Relaxed structures from a DFT study of C on P's site at the Ga core of the Lomer edge dislocation in GaP (F-43m)

They can include metastable forms and reference structures, such as a clean host or a free molecule. Learned potentials proposed many of the starting structures, and made any amorphous part.

The defect in the dipole's cell (CGa280P279, charge -1), relaxed in r2SCAN:
560
Lattice="19.1433 -19.3605 -1.9294 19.1434 19.3605 1.9258 0 0 15.4207" pbc="T T T"
P 10.206 -5.118 -0.087
Ga 19.167 -17.3 -0.003
P 17.363 -15.865 -0.003
P 21.183 -15.923 -0.003
Ga 19.648 -11.769 -0.003
Ga 23.488 -11.81 -0.002
Ga 15.888 -11.649 -0.009
Ga 12.142 -11.495 -0.004
P 25.489 -10.461 -0.003
P 21.589 -10.39 -0.003
P 17.813 -10.333 -0.004
P 10.206 -10.245 -0.005
P 14.06 -10.232 -0.02
Ga 8.323 -6.406 -0.017
Ga 12.089 -6.405 -0.017
Ga 15.856 -6.305 -0.005
Ga 19.583 -6.22 -0.004
Ga 23.444 -6.209 -0.003
Ga 27.376 -6.128 -0.003
Ga 31.323 -6.129 -0.004
P 6.469 -5.025 -0.01
P 13.943 -5.024 -0.011
P 17.65 -4.84 -0.004
P 21.464 -4.828 -0.003
P 25.352 -4.772 -0.003
P 33.347 -4.772 -0.004
P 29.35 -4.658 -0.003
Ga 9 -1.246 -0.037
Ga 11.412 -1.246 -0.037
Ga 5.331 -0.799 -0.004
Ga 15.081 -0.799 -0.005
Ga 1.472 -0.716 -0.002
Ga 18.941 -0.716 -0.004
Ga 22.828 -0.669 -0.003
Ga 35.872 -0.669 -0.004
Ga 26.78 -0.573 -0.003
Ga 31.92 -0.573 -0.004
P 18.786 -18.647 1.926
Ga 21.393 -14.556 1.924
Ga 17.575 -14.498 1.922
P 23.407 -13.211 1.924
P 19.54 -13.139 1.924
P 15.829 -12.982 1.92
Ga 10.206 -8.956 1.924
Ga 14.054 -8.955 1.921
Ga 17.815 -8.993 1.924
Ga 21.592 -8.999 1.924
Ga 25.481 -9.029 1.924
P 8.279 -7.688 1.921
P 12.133 -7.688 1.92
P 15.942 -7.622 1.923
P 19.686 -7.59 1.924
P 23.527 -7.614 1.924
P 27.416 -7.567 1.924
Ga 10.206 -3.892 1.884
Ga 6.579 -3.726 1.92
Ga 13.833 -3.726 1.919
Ga 17.459 -3.484 1.924
Ga 21.281 -3.452 1.924
Ga 25.221 -3.372 1.924
Ga 33.48 -3.373 1.924
Ga 29.35 -3.224 1.924
P 8.45 -2.436 1.92
P 11.962 -2.436 1.92
P 4.921 -2.133 1.925
P 15.491 -2.133 1.924
P 19.282 -2.065 1.925
P 23.142 -2.033 1.925
P 35.558 -2.033 1.924
P 27.15 -1.927 1.925
P 31.549 -1.927 1.924
Ga 7.861 1.805 1.917
Ga 12.551 1.804 1.916
Ga 3.884 2.006 1.926
Ga 16.528 2.005 1.924
Ga 20.39 2.06 1.925
Ga 24.175 2.122 1.925
Ga 34.525 2.122 1.923
Ga 27.7 2.579 1.924
Ga 31 2.579 1.924
P 10.206 2.97 1.923
P 5.993 3.315 1.922
P 14.419 3.314 1.921
P 18.372 3.437 1.925
P 22.193 3.495 1.925
P 25.757 3.775 1.924
P 32.943 3.775 1.923
P 29.35 4.125 1.924
Ga 8.266 7.407 1.926
Ga 12.146 7.407 1.926
Ga 16.067 7.55 1.926
Ga 19.908 7.59 1.925
Ga 23.667 7.712 1.917
Ga 27.414 7.866 1.922
P 10.206 8.876 1.926
P 14.066 8.899 1.926
P 17.967 8.97 1.926
P 21.742 9.027 1.923
P 25.495 9.128 1.907
Ga 19.972 13.14 1.925
Ga 23.699 13.055 1.922
Ga 16.112 13.151 1.926
P 18.092 14.532 1.925
P 21.905 14.52 1.924
P 23.727 6.379 3.847
P 31.283 6.58 3.85
Ga 25.501 10.405 3.848
Ga 19.165 -17.298 3.853
P 17.361 -15.86 3.853
P 21.183 -15.922 3.852
Ga 19.65 -11.77 3.852
Ga 23.489 -11.811 3.851
Ga 15.898 -11.661 3.853
Ga 12.143 -11.498 3.853
P 25.49 -10.461 3.851
P 21.591 -10.39 3.851
P 17.816 -10.334 3.853
P 10.206 -10.247 3.853
P 14.071 -10.248 3.853
Ga 8.304 -6.407 3.854
Ga 12.107 -6.407 3.853
Ga 15.865 -6.31 3.853
Ga 19.586 -6.221 3.852
Ga 23.446 -6.209 3.852
Ga 27.377 -6.129 3.852
Ga 31.323 -6.129 3.852
P 10.206 -5.14 3.853
P 6.46 -5.025 3.854
P 13.952 -5.025 3.853
P 17.653 -4.84 3.853
P 21.466 -4.828 3.852
P 25.353 -4.772 3.852
P 33.347 -4.772 3.852
P 29.35 -4.658 3.852
Ga 8.996 -1.208 3.853
Ga 11.416 -1.208 3.853
Ga 5.326 -0.8 3.854
Ga 15.086 -0.8 3.853
Ga 1.469 -0.715 3.855
Ga 18.943 -0.715 3.853
Ga 22.829 -0.669 3.852
Ga 35.871 -0.668 3.851
Ga 26.781 -0.572 3.852
Ga 31.919 -0.572 3.852
P 7.428 0.502 3.854
P 12.984 0.502 3.853
P 3.521 0.661 3.855
P 16.892 0.661 3.853
P 20.77 0.714 3.853
P 24.655 0.787 3.853
P 34.045 0.787 3.851
P 28.229 1.297 3.852
P 30.47 1.297 3.852
Ga 10.206 4.434 3.853
Ga 6.153 4.697 3.854
Ga 14.259 4.696 3.853
Ga 18.163 4.805 3.853
Ga 21.981 4.862 3.85
Ga 25.66 5.1 3.851
Ga 33.039 5.1 3.851
Ga 29.35 5.376 3.85
P 8.247 5.96 3.853
P 12.165 5.959 3.853
P 16.148 6.149 3.853
P 20.016 6.221 3.852
P 27.417 6.579 3.85
Ga 10.206 10.322 3.853
Ga 14.075 10.331 3.853
Ga 17.964 10.361 3.853
Ga 21.74 10.367 3.851
P 16.028 11.745 3.853
P 23.614 11.738 3.85
P 12.14 11.794 3.853
P 19.87 11.77 3.852
Ga 18.275 15.908 3.853
Ga 22.096 15.876 3.852
P 20.274 17.295 3.853
P 18.788 -18.647 5.78
Ga 21.391 -14.554 5.78
Ga 17.574 -14.498 5.783
P 23.403 -13.205 5.779
P 19.539 -13.138 5.78
P 15.828 -12.981 5.786
Ga 10.206 -8.956 5.782
Ga 14.054 -8.955 5.785
Ga 17.815 -8.994 5.781
Ga 21.593 -8.999 5.779
Ga 25.481 -9.029 5.779
P 8.279 -7.689 5.787
P 12.133 -7.688 5.786
P 15.942 -7.622 5.783
P 19.686 -7.591 5.78
P 23.528 -7.615 5.779
P 27.416 -7.567 5.779
Ga 10.206 -3.892 5.823
Ga 6.579 -3.726 5.788
Ga 13.832 -3.726 5.787
Ga 17.459 -3.484 5.781
Ga 21.281 -3.452 5.78
Ga 25.221 -3.372 5.78
Ga 33.48 -3.373 5.779
Ga 29.35 -3.224 5.779
P 8.45 -2.436 5.787
P 11.962 -2.436 5.787
P 4.921 -2.134 5.783
P 15.491 -2.133 5.782
P 19.281 -2.066 5.78
P 23.142 -2.033 5.78
P 35.558 -2.033 5.779
P 27.15 -1.927 5.78
P 31.549 -1.927 5.779
Ga 7.861 1.805 5.791
Ga 12.552 1.804 5.79
Ga 3.884 2.006 5.783
Ga 16.529 2.006 5.781
Ga 20.391 2.063 5.781
Ga 24.175 2.123 5.78
Ga 34.525 2.123 5.779
Ga 27.7 2.581 5.779
Ga 30.999 2.581 5.779
P 10.206 2.971 5.784
P 5.993 3.315 5.786
P 14.419 3.314 5.785
P 18.373 3.438 5.781
P 22.195 3.499 5.78
P 25.757 3.776 5.78
P 32.943 3.776 5.779
P 29.35 4.128 5.779
Ga 8.266 7.407 5.781
Ga 12.146 7.407 5.78
Ga 16.066 7.549 5.779
Ga 19.906 7.59 5.78
Ga 23.658 7.7 5.78
Ga 27.413 7.862 5.779
P 10.206 8.876 5.781
P 14.066 8.899 5.78
P 17.965 8.969 5.78
P 21.739 9.026 5.78
P 25.485 9.112 5.78
Ga 23.691 13.05 5.78
Ga 19.969 13.139 5.78
Ga 16.111 13.15 5.781
P 18.09 14.532 5.781
P 21.902 14.519 5.78
Ga 19.166 -17.3 7.708
P 17.362 -15.865 7.708
P 21.182 -15.922 7.707
Ga 19.647 -11.769 7.708
Ga 23.487 -11.808 7.707
Ga 15.888 -11.649 7.716
Ga 12.142 -11.495 7.711
P 25.489 -10.46 7.707
P 21.588 -10.389 7.708
P 17.813 -10.333 7.71
P 10.206 -10.245 7.712
P 14.06 -10.232 7.726
Ga 8.323 -6.406 7.724
Ga 12.089 -6.405 7.724
Ga 15.856 -6.305 7.711
Ga 19.583 -6.22 7.708
Ga 23.444 -6.209 7.707
Ga 27.376 -6.129 7.707
Ga 31.323 -6.129 7.707
P 6.469 -5.025 7.718
P 13.943 -5.024 7.717
P 17.65 -4.84 7.709
P 21.464 -4.828 7.708
P 25.352 -4.772 7.707
P 33.347 -4.773 7.707
P 29.35 -4.658 7.707
Ga 8.999 -1.245 7.744
Ga 11.412 -1.245 7.744
Ga 5.33 -0.799 7.712
Ga 15.081 -0.799 7.711
Ga 1.471 -0.716 7.71
Ga 18.941 -0.715 7.709
Ga 22.828 -0.669 7.708
Ga 35.872 -0.669 7.707
Ga 26.78 -0.573 7.707
Ga 31.919 -0.573 7.707
P 7.441 0.483 7.721
P 12.971 0.482 7.721
P 3.523 0.66 7.71
P 16.89 0.66 7.708
P 20.768 0.713 7.708
P 24.655 0.786 7.708
P 34.045 0.787 7.706
P 28.229 1.297 7.706
P 30.47 1.297 7.706
Ga 10.206 4.439 7.71
Ga 6.148 4.706 7.709
Ga 14.264 4.706 7.708
Ga 18.165 4.806 7.708
Ga 21.982 4.862 7.71
Ga 25.661 5.1 7.708
Ga 33.039 5.1 7.707
Ga 29.35 5.376 7.708
P 8.245 5.963 7.709
P 12.167 5.963 7.709
P 16.152 6.154 7.708
P 20.017 6.222 7.708
P 23.728 6.379 7.713
P 27.417 6.58 7.709
P 31.283 6.58 7.708
Ga 10.206 10.322 7.708
Ga 14.075 10.331 7.708
Ga 17.963 10.36 7.708
Ga 21.74 10.367 7.708
Ga 25.501 10.405 7.712
P 16.028 11.745 7.708
P 23.613 11.738 7.709
P 12.14 11.793 7.708
P 19.869 11.769 7.708
Ga 18.275 15.908 7.708
Ga 22.097 15.876 7.709
P 20.274 17.295 7.708
P 10.206 -5.118 7.794
P 18.787 -18.648 9.635
Ga 21.392 -14.555 9.635
Ga 17.576 -14.501 9.635
P 23.404 -13.206 9.635
P 19.54 -13.139 9.635
P 15.83 -12.986 9.637
Ga 17.808 -8.991 9.637
Ga 21.588 -8.997 9.636
Ga 25.479 -9.028 9.635
Ga 10.206 -8.938 9.632
P 15.934 -7.62 9.638
P 19.68 -7.589 9.637
P 23.525 -7.614 9.635
P 27.415 -7.567 9.635
Ga 17.452 -3.483 9.637
Ga 21.278 -3.452 9.635
Ga 25.219 -3.372 9.635
Ga 33.481 -3.373 9.634
Ga 29.35 -3.224 9.635
P 4.926 -2.132 9.638
P 15.486 -2.131 9.636
P 19.278 -2.067 9.636
P 23.14 -2.034 9.635
P 35.559 -2.034 9.634
P 27.15 -1.927 9.635
P 31.55 -1.928 9.634
Ga 7.855 1.819 9.637
Ga 12.557 1.818 9.637
Ga 3.883 2.008 9.637
Ga 16.53 2.008 9.635
Ga 20.39 2.061 9.635
Ga 24.175 2.122 9.635
Ga 34.525 2.123 9.634
Ga 27.7 2.579 9.634
Ga 30.999 2.579 9.634
P 10.206 2.976 9.637
P 5.987 3.324 9.635
P 14.425 3.323 9.635
P 18.374 3.438 9.636
P 22.194 3.495 9.636
P 25.757 3.775 9.635
P 32.942 3.775 9.635
P 29.35 4.125 9.634
Ga 8.266 7.409 9.636
Ga 12.147 7.409 9.636
Ga 16.068 7.551 9.636
Ga 19.909 7.59 9.636
Ga 23.668 7.712 9.642
Ga 27.414 7.866 9.637
P 10.206 8.877 9.636
P 14.067 8.9 9.636
P 17.968 8.97 9.637
P 21.742 9.027 9.637
Ga 19.972 13.14 9.636
Ga 23.699 13.055 9.638
Ga 16.112 13.151 9.636
P 18.092 14.532 9.636
P 21.905 14.52 9.636
Ga 14.024 -8.921 9.657
P 8.303 -7.643 9.682
P 12.108 -7.643 9.681
Ga 6.586 -3.721 9.657
Ga 13.826 -3.72 9.657
P 8.491 -2.492 9.67
P 11.92 -2.492 9.67
P 25.496 9.128 9.653
Ga 10.206 -4.033 9.918
Ga 19.166 -17.3 11.563
P 17.362 -15.865 11.563
P 21.182 -15.922 11.563
Ga 19.648 -11.769 11.563
Ga 23.488 -11.808 11.563
Ga 15.894 -11.656 11.563
Ga 12.136 -11.493 11.564
P 25.489 -10.46 11.562
P 21.588 -10.389 11.563
P 17.814 -10.334 11.563
P 10.206 -10.237 11.564
P 14.066 -10.246 11.563
Ga 15.813 -6.305 11.563
Ga 8.562 -6.232 11.564
Ga 11.849 -6.232 11.564
Ga 19.564 -6.217 11.563
Ga 23.438 -6.209 11.562
Ga 27.374 -6.129 11.562
Ga 31.325 -6.129 11.562
C 10.205 -5.159 11.564
P 6.532 -5.049 11.564
P 13.879 -5.048 11.564
P 17.62 -4.844 11.563
P 21.453 -4.829 11.563
P 25.348 -4.772 11.562
P 33.351 -4.773 11.562
P 29.35 -4.658 11.562
Ga 8.991 -1.195 11.564
Ga 11.42 -1.195 11.564
Ga 5.327 -0.796 11.565
Ga 15.085 -0.796 11.563
Ga 1.47 -0.715 11.565
Ga 18.942 -0.715 11.563
Ga 22.828 -0.669 11.563
Ga 35.871 -0.669 11.561
Ga 26.78 -0.573 11.562
Ga 31.92 -0.573 11.562
P 7.422 0.51 11.564
P 12.99 0.509 11.563
P 3.519 0.662 11.565
P 16.893 0.663 11.563
P 20.769 0.713 11.563
P 24.655 0.786 11.563
P 34.045 0.786 11.561
P 28.229 1.296 11.562
P 30.47 1.296 11.562
Ga 10.206 4.441 11.564
Ga 6.148 4.706 11.564
Ga 14.264 4.705 11.564
Ga 18.164 4.805 11.563
Ga 21.98 4.859 11.563
Ga 25.662 5.1 11.563
Ga 33.038 5.1 11.562
Ga 29.35 5.374 11.562
P 8.245 5.964 11.564
P 12.167 5.963 11.564
P 16.152 6.154 11.564
P 20.016 6.221 11.563
P 23.726 6.374 11.564
P 27.418 6.578 11.563
P 31.281 6.579 11.563
Ga 10.206 10.322 11.564
Ga 14.077 10.332 11.564
Ga 17.968 10.363 11.565
Ga 21.748 10.369 11.564
Ga 25.531 10.439 11.583
P 16.031 11.746 11.564
P 23.621 11.74 11.565
P 12.141 11.794 11.564
P 19.875 11.771 11.564
Ga 18.278 15.908 11.564
Ga 22.104 15.877 11.565
P 20.278 17.293 11.564
Ga 10.206 -4.033 13.21
P 8.303 -7.643 13.446
P 12.108 -7.643 13.446
P 18.788 -18.648 13.49
Ga 21.392 -14.555 13.49
Ga 17.576 -14.501 13.491
P 23.403 -13.206 13.491
P 19.54 -13.139 13.49
P 15.83 -12.986 13.49
Ga 17.808 -8.991 13.489
Ga 21.589 -8.997 13.49
Ga 25.479 -9.028 13.49
Ga 10.206 -8.938 13.496
Ga 14.024 -8.921 13.47
P 15.935 -7.62 13.489
P 19.68 -7.589 13.489
P 23.525 -7.614 13.49
P 27.415 -7.567 13.49
Ga 6.586 -3.721 13.471
Ga 13.826 -3.72 13.47
Ga 17.452 -3.483 13.489
Ga 21.278 -3.452 13.49
Ga 25.219 -3.372 13.49
Ga 33.481 -3.373 13.489
Ga 29.35 -3.224 13.489
P 8.491 -2.492 13.457
P 11.92 -2.492 13.457
P 4.926 -2.132 13.491
P 15.486 -2.131 13.49
P 19.278 -2.067 13.489
P 23.14 -2.034 13.49
P 35.559 -2.034 13.489
P 27.15 -1.928 13.49
P 31.55 -1.928 13.489
Ga 7.855 1.819 13.491
Ga 12.557 1.818 13.49
Ga 3.883 2.008 13.492
Ga 16.53 2.008 13.491
Ga 20.39 2.06 13.49
Ga 24.175 2.122 13.49
Ga 34.525 2.122 13.489
Ga 27.7 2.579 13.49
Ga 30.999 2.579 13.49
P 10.206 2.976 13.491
P 5.987 3.324 13.493
P 14.425 3.323 13.492
P 18.374 3.438 13.491
P 22.194 3.495 13.491
P 25.757 3.774 13.49
P 32.942 3.774 13.489
P 29.35 4.124 13.49
Ga 8.266 7.409 13.492
Ga 12.147 7.409 13.492
Ga 16.068 7.551 13.491
Ga 19.908 7.59 13.491
Ga 23.662 7.704 13.49
Ga 27.42 7.867 13.49
P 10.206 8.877 13.492
P 14.067 8.9 13.492
P 17.967 8.97 13.491
P 21.741 9.026 13.49
P 25.49 9.114 13.49
Ga 19.991 13.143 13.491
Ga 23.742 13.055 13.49
Ga 16.119 13.151 13.491
P 18.103 14.531 13.491
P 21.935 14.516 13.491
P 7.441 0.483 15.407
P 12.971 0.482 15.406
P 3.523 0.66 15.419
P 16.89 0.66 15.417
P 20.768 0.712 15.418
P 24.655 0.786 15.418
P 34.045 0.786 15.416
P 28.229 1.296 15.417
P 30.47 1.296 15.417
Ga 10.206 4.439 15.418
Ga 6.148 4.706 15.42
Ga 14.264 4.705 15.419
Ga 18.164 4.805 15.419
Ga 21.98 4.859 15.418
Ga 25.662 5.1 15.417
Ga 33.038 5.1 15.416
Ga 29.35 5.374 15.417
P 8.245 5.963 15.419
P 12.166 5.963 15.419
P 16.152 6.154 15.419
P 20.016 6.221 15.418
P 23.726 6.374 15.417
P 27.418 6.578 15.416
P 31.281 6.579 15.416
Ga 10.206 10.322 15.419
Ga 14.077 10.332 15.419
Ga 17.967 10.362 15.418
Ga 21.747 10.369 15.416
Ga 25.531 10.439 15.397
P 16.031 11.746 15.419
P 23.621 11.74 15.416
P 12.141 11.794 15.419
P 19.875 11.771 15.417
Ga 18.279 15.908 15.418
Ga 22.104 15.877 15.416
P 20.278 17.293 15.417
